DFT results

compound  symmetry  theory  density [g/cm³]  energy above competing phases [meV/atom]  cohesive energy [eV/atom]  states at Fermi level [per eV per atom]
tetragonal Co8Ge  No. 139  r²SCAN  9.00  48  4.61  0.63